First-principles data

Crystal, Space group, System, Theory, Remark, Result
triclinic Ge5Si11, P1, "substitutional nitrogen on the germanium site (NGe), 1a position with (x, y, z) = (0.0, 0.87, 0.37)", DFT-HSE06, -, (1+/0) CTL above the VBM 0.07 eV; (1+/0) CTL below the CBM 1.01 eV; (0/1-) CTL above the VBM 0.69 eV; (0/1-) CTL below the CBM 0.39 eV
tetragonal InAlP2, P-4m2, phosphorus-on-indium antisite defect (PIn), DD-RSH-CAM, -, (2+/1+) CTL above the VBM 1.14 eV; (2+/1+) CTL below the CBM 1.25 eV; (1+/0) CTL above the VBM 1.42 eV; (1+/0) CTL below the CBM 0.96 eV; (0/1-) CTL above the VBM 1.89 eV; (0/1-) CTL below the CBM 0.49 eV
tetragonal BaZrN2, P4/nmm, barium-on-zirconium antisite defect (BaZr), DFT-HSE06, -, (1-/2-) CTL above the VBM 1.42 eV; (1-/2-) CTL below the CBM 0.65 eV
rhombohedral ZnGaAsS, R3m, substitutional silicon on the gallium site (SiGa), DFT-HSE06, -, (1+/0) CTL above the VBM 1.90 eV; (1+/0) CTL below the CBM 0.02 eV
2H-WS2, P63/mmc, Nb on W's site, r2SCAN+rVV10 with HSE06 band edges, -, (0/1-) CTL above the VBM 0.10 eV; (0/1-) CTL below the CBM 1.56 eV
hexagonal BaAgAs, P63/mmc, substitutional potassium on the barium site (KBa), DFT-HSE06, -, (0/1-) CTL above the VBM 0.00 eV; (0/1-) CTL below the CBM 0.69 eV
wurtzite-stannite copper cadmium germanium sulfide, -, vacancy on the copper sublattice (VCu), DD-RSH-CAM, -, (0/1-) CTL above the VBM 0.09 eV; (0/1-) CTL below the CBM 2.14 eV
trigonal molybdenum sulfide selenide, P-3m1, sulfur-on-molybdenum antisite defect (SMo), r2SCAN+rVV10 with HSE06 band edges, further charges may be stable, (0/1-) CTL above the VBM 0.68 eV; (0/1-) CTL below the CBM 0.62 eV; (1-/2-) CTL above the VBM 1.20 eV; (1-/2-) CTL below the CBM 0.09 eV
orthorhombic SrCa3Te4, Cmmm, calcium self-interstitial (Ca_i), DD-RSH-CAM, further charges may be stable, (2+/1+) CTL above the VBM 2.59 eV; (2+/1+) CTL below the CBM 0.17 eV; (1+/0) CTL above the VBM 2.71 eV; (1+/0) CTL below the CBM 0.04 eV
Au(SeO3)Cl, P-1, interstitial H, r2SCAN+rVV10 with HSE06 band edges, -, (1+/0) CTL above the VBM 1.90 eV; (1+/0) CTL below the CBM 0.85 eV
orthorhombic SrCa2Te3, Immm, tellurium self-interstitial (Te_i), r2SCAN+rVV10 with HSE06 band edges, -, (1+/0) CTL above the VBM 0.11 eV; (1+/0) CTL below the CBM 2.22 eV
monoclinic ZrSi2O6, C2/c, "substitutional fluorine on the oxygen site (FO), 8f site at (0.14, 0.26, 0.21)", DFT-HSE06, further charges may be stable, (1+/0) CTL above the VBM 5.34 eV; (1+/0) CTL below the CBM 1.44 eV; (0/1-) CTL above the VBM 5.75 eV; (0/1-) CTL below the CBM 1.04 eV
triclinic Ga27As26N, P1, "substitutional magnesium on the gallium site (MgGa), 1a position with (x, y, z) = (0.7, 0.38, 0.38)", DD-RSH-CAM, -, (0/1-) CTL above the VBM 0.02 eV; (0/1-) CTL below the CBM 1.15 eV
tetragonal holmium arsenate, I41/amd, substitutional fluorine on the oxygen site (FO), r2SCAN with HSE06 band edges, 4f levels left out, (1+/1-) CTL above the VBM 3.60 eV; (1+/1-) CTL below the CBM 2.47 eV
orthorhombic BaCaZnP2, Cmc21, substitutional praseodymium on the calcium site (PrCa), DFT-HSE06, 4f levels left out, (1+/0) CTL above the VBM 1.18 eV; (1+/0) CTL below the CBM 0.02 eV
monoclinic Sr2GaSiP, P21/m, substitutional boron on the silicon site (BSi), DFT-HSE06, -, (0/1-) CTL above the VBM 0.32 eV; (0/1-) CTL below the CBM 0.13 eV